First-principles data

With GAM, we obtain for Hf7Co6 [R-3m, no. 166] an average volume per atom of 16.1 Å³/atom.